Calculated properties

## MoBaO3 (space group P21/m, monoclinic)
r2SCAN+U results
net spin moment: 0.00 Bohr magnetons per atom

## InLa2I2 (space group P-3m1, trigonal)
r2SCAN+rVV10 results
net spin moment: 0.00 Bohr magnetons per atom

## TlPtCa2 (space group Fm-3m, cubic)
r2SCAN meta-GGA results
net spin moment: 0.00 Bohr magnetons per atom

## V2ZnSrO7 (space group P21/c, monoclinic)
r2SCAN meta-GGA results
net spin moment: 0.00 Bohr magnetons per atom

## Cs2UO4 (caesium uranate) (space group I4/mmm, tetragonal)
r2SCAN+U results
net spin moment: 0.00 Bohr magnetons per atom

## VCsSe2 (space group P-1, triclinic)
r2SCAN+rVV10 results
net spin moment: 0.00 Bohr magnetons per atom

## Sc7NiCl12 (space group R-3, rhombohedral)
r2SCAN+U results
remark: the magnetic order is undecided
net spin moment: 0.05 Bohr magnetons per atom

## Heusler Ga2RhLi
r2SCAN meta-GGA results
net spin moment: 0.00 Bohr magnetons per atom

## rock-salt CsH (space group Fm-3m)
DFT (PBE) results
net spin moment: 0.00 Bohr magnetons per atom

## Ta2BSe2 (space group P-3m1, trigonal)
HSE06+D3 results
net spin moment: 0.00 Bohr magnetons per atom

## FeMnGe (space group P-3m1, trigonal)
DFT (PBE) results
net spin moment: 0.36 Bohr magnetons per atom

## SbCH3Cl2 (space group Pm, monoclinic)
r2SCAN+rVV10 results
net spin moment: 0.00 Bohr magnetons per atom

## Ni2NaCsH6 (space group P63/mmc, hexagonal)
r2SCAN meta-GGA results
net spin moment: 0.00 Bohr magnetons per atom

## RuUK2O6 (space group Fm-3m, cubic)
r2SCAN meta-GGA results
net spin moment: 0.00 Bohr magnetons per atom

## Os3W2V3 (space group R-3m, rhombohedral)
r2SCAN meta-GGA results
net spin moment: 0.25 Bohr magnetons per atom

## Mn2NBr (space group R-3m, rhombohedral)
r2SCAN meta-GGA results
net spin moment: 0.00 Bohr magnetons per atom

## Mo2VAlO6 (space group R3, rhombohedral)
r2SCAN+U results
remark: the magnetic order is undecided
net spin moment: 0.00 Bohr magnetons per atom

## Mg2CrP2O8 (space group P21/c, monoclinic)
r2SCAN+U results
remark: the magnetic order is undecided
net spin moment: 0.31 Bohr magnetons per atom

## In4Au4Na (space group I4/m, tetragonal)
r2SCAN meta-GGA results
net spin moment: 0.00 Bohr magnetons per atom

## Bi2Pd3S2 (space group I213, cubic)
r2SCAN+rVV10 results
net spin moment: 0.00 Bohr magnetons per atom

## VBaKO4 (space group P-3m1, trigonal)
r2SCAN meta-GGA results
net spin moment: 0.00 Bohr magnetons per atom

## VCrCsCl6 (space group P3m1, trigonal)
r2SCAN+rVV10 results
net spin moment: 0.00 Bohr magnetons per atom

## Ni2La2Sr2O7 (space group C2/m, monoclinic)
r2SCAN+U results
net spin moment: 0.00 Bohr magnetons per atom

## SnGe2As2 (space group P-3m1, trigonal)
r2SCAN meta-GGA results
net spin moment: 0.00 Bohr magnetons per atom